Calculated properties

formula & symmetry & system & functional & result \\
\hline
Mg2ScPd3 & P4/mmm, No. 123 & - & DFT (r2SCAN) & DOS within ~0.2 eV of E_F 0.434 states/eV per atom; free-carrier plasma energy averaged over all directions 6.388 eV; intraband plasma frequency ω_p (E ∥ ab) 6.142 eV; Drude plasma energy ħω_p along the c axis 6.853 eV; ⟨ρλ⟩ (orientational average) 9.689 10⁻¹⁶ Ω m²; product of resistivity and electron mean free path in the ab plane 10.79 10⁻¹⁶ Ω m² \\
PdGa2S4 & C2/m & on the lattice of FeGa2S4 & rVV10+SOC & DOS within ~0.2 eV of E_F 0.512 states/eV per atom \\
ZrVCu & Imma & - & DFT-LDA & DOS within ~0.2 eV of E_F 1.547 states/eV per atom \\
Ru3Ga & Fm-3m, No. 225 & - & r2SCAN+rVV10 & DOS within ~0.2 eV of E_F 0.908 states/eV per atom; average band velocity magnitude at E_F 2.599 10⁵ m/s; degree of spin polarisation around E_F 37.14 %; largest on-site spin moment 1.700 μB \\
MgCuAl4 & C2/m, No. 12 & in the MgAgAl4 lattice & hybrid DFT (HSE06) & DOS within ~0.2 eV of E_F 0.296 states/eV per atom \\
Ba2PdAgC & P4/mmm, No. 123 & - & rSCAN & DOS within ~0.2 eV of E_F 0.484 states/eV per atom \\
Ti4Pd & I4/mmm & - & DFT (r2SCAN) & DOS within ~0.2 eV of E_F 1.278 states/eV per atom; free-carrier plasma energy averaged over all directions 4.222 eV; intraband plasma frequency ω_p (E ∥ ab) 4.673 eV; Drude plasma energy ħω_p along the c axis 3.130 eV; ⟨ρλ⟩ (orientational average) 8.344 10⁻¹⁶ Ω m²; product of resistivity and electron mean free path in the ab plane 6.818 10⁻¹⁶ Ω m² \\
Sc2SiSe & R-3m, No. 166 & - & DFT (PBEsol) & DOS within ~0.2 eV of E_F 0.284 states/eV per atom; average band velocity magnitude at E_F 4.779 10⁵ m/s; free-carrier plasma energy averaged over all directions 3.020 eV; intraband plasma frequency ω_p (E ∥ ab) 3.249 eV; Drude plasma energy ħω_p along the c axis 2.501 eV; ⟨ρλ⟩ (orientational average) 29.06 10⁻¹⁶ Ω m² \\